DFT results

r²SCAN+U gives Tl$_{3}$Zn$_{2}$VF$_{9}$ (space group P$\bar{3}$m1) an average volume of thallium atoms by Bader partitioning of 24.2 Å³, an average volume of zinc atoms by Bader partitioning of 8.5 Å³, an average volume of vanadium atoms by Bader partitioning of 10.1 Å³ and an average volume of fluorine atoms by Bader partitioning of 12.6 Å³.
r²SCAN+U gives Li$_{4}$Co$_{5}$SnO$_{12}$ (space group C2/m) a m$_{h}$* along b of 4.0 mₑ and a hole effective mass at 3° from the a axis of 12 mₑ.
DFT (r2SCAN) gives ordered Hf$_{0.5}$Zr$_{0.5}$Zn (space group P4/mmm) a λ at the reflectance dip of 390 nm and a reflectance R(λ$_{dip}$) of 47 %.
DFT (r2SCAN) gives La6Fe2Zn (space group Immm) a net magnetization of 0.007 T and a spin polarization at the Fermi level of 6 %.
r²SCAN + spin-orbit coupling predicts that Li$_{2}$InBr$_{3}$ (space group P$\bar{4}$m2) has a valence-band spin splitting Δ$_{v}$ of 37 meV and a conduction band spin-splitting energy of 0.00 meV.
DFT (r2SCAN) predicts that SrZn(SeO$_{4}$)$_{2}$ (space group R$\bar{3}$) has an electron effective mass of 0.48 mₑ.
DFT (r2SCAN) predicts that Ti$_{11}$Ni$_{4}$Ga$_{9}$ (space group Cmmm) has an average volume of titanium atoms by Bader partitioning of 11.3 Å³, an average volume of nickel atoms by Bader partitioning of 15.8 Å³ and an average volume of gallium atoms by Bader partitioning of 18.7 Å³.
DFT (r2SCAN) gives Y$_{4}$ScSe$_{5}$ (space group I4/m) a real part of the relative permittivity at 633 nm of -5.1 and an optical dielectric constant (imaginary part, 633 nm) of 2.5.